According to r2SCAN+rVV10 with HSE06 band edges, CaSnO3 (01-12) [R-3] grown on GaS (0001) [P63/mmc], lattice match 2 has a barrier height for holes going from CaSnO3 to GaS of -0.900 eV and a barrier height for electrons going from GaS to CaSnO3 of 1.63 eV.

At the DFT-r2SCAN level, MoSn on amorphous Al2O3 (remark: a learned potential made the glass) shows a vacuum WF of the gate electrode with the dielectric removed of 4.42 eV and an unrelaxed W_sep of 0.316 J/m2.

According to a dielectric-dependent hybrid with spin–orbit coupling, the β-Ga2O3/β-AlGaO3 heterojunction, (010) orientation, at the in-plane lattice constant of β-AlGaO3 (remark: this method failed a lab check: barrier for holes) has a barrier height for holes going from β-Ga2O3 to β-AlGaO3 of 0.0182 eV.

According to DFT-r2SCAN, the NiGe/AlAs (001) metal-semiconductor junction has an interfacial energy of 1.37 J/m2.

At the r2SCAN+rVV10 with HSE06 band edges level, Ar (110) [Fm-3m] grown on CaSnF6 (01-12) [R-3] shows a barrier height for holes going from Ar to CaSnF6 of 0.528 eV and a barrier height for electrons going from CaSnF6 to Ar of 2.97 eV.

At the r2SCAN+rVV10 with HSE06 band edges level, Fm-3m SrCl2(110) on P63mc CdSe(11-20), fit 4 shows a barrier height for holes going from SrCl2 to CdSe of -2.03 eV and a barrier height for electrons going from CdSe to SrCl2 of 3.16 eV.

At the r2SCAN+rVV10 level, I4/mmm In(001) on P-4m2 HgCdTe2(001) [zincblende (100)] shows a shortest interfacial contact distance of 2.91 angstrom and a dipole-induced potential shift at the interface of -0.547 eV.

At the r2SCAN+rVV10 with HSE06 band edges level, Si3Ge (110) [P-4m2] [diamond structure (100)] grown on SrSnO3 (010) [Pnma] shows a barrier height for holes going from Si3Ge to SrSnO3 of 2.84 eV and a barrier height for electrons going from SrSnO3 to Si3Ge of 0.0945 eV.

According to r2SCAN+rVV10, LuTaO4 (010) [P2/c]/SrS2 (112) [I4/mcm] has a work of separation of 0.619 J/m2, a shortest interfacial contact distance of 2.49 angstrom and a dipole-induced potential shift at the interface of 0.814 eV.

At the HSE06 with spin–orbit coupling level, the In0.0625Ga0.9375As0.5625Sb0.4375/Al0.4375In0.5625As heterojunction, (001) orientation, at the in-plane lattice constant of InP shows a barrier height for electrons going from In0.0625Ga0.9375As0.5625Sb0.4375 to Al0.4375In0.5625As of 0.0345 eV, a barrier height for holes going from In0.0625Ga0.9375As0.5625Sb0.4375 to Al0.4375In0.5625As of 0.610 eV, a computed bandgap of In0.0625Ga0.9375As0.5625Sb0.4375 of 0.648 eV and a computed bandgap of Al0.4375In0.5625As of 1.29 eV.

According to r2SCAN+rVV10, a WSe2/ZrS2 heterobilayer has an E_b of 15.7 meV Å⁻², an interlayer spacing of 3.43 angstrom and an interface dipole (ID) of -0.117 eV.

According to DFT-HSE06, InSbO4 (I41md) (remark: or more) has a HSE06 minimum direct CB1–CB2 splitting near the CBM of 3 eV.

According to r2SCAN+rVV10 with HSE06 band edges, GaPO4 (10-12) [P3121] grown on GeO2 (10-11) [P3121] has a barrier height for holes going from GaPO4 to GeO2 of 0.402 eV and a barrier height for electrons going from GeO2 to GaPO4 of 1.68 eV.

According to r2SCAN+rVV10, Ti (0001)/Hf-ended SrHfO3 (010) has an interfacial separation of 1.32 angstrom.

According to r2SCAN+rVV10 with HSE06 band edges, ZnF2 (110) [P42/mnm] grown on MgSe2 (100) [Pa-3] has a barrier height for holes going from ZnF2 to MgSe2 of -3.90 eV and a barrier height for electrons going from MgSe2 to ZnF2 of -0.408 eV.

According to r2SCAN+rVV10 with HSE06 band edges, InN (0001)B [P63mc] contacted by Pt (111) [Fm-3m], lattice match 2 (remark: this method failed a lab check: a barrier's change between two metals on one substrate) has a Schottky barrier to the conduction band of -0.639 eV and a Schottky barrier to the valence band of 1.32 eV.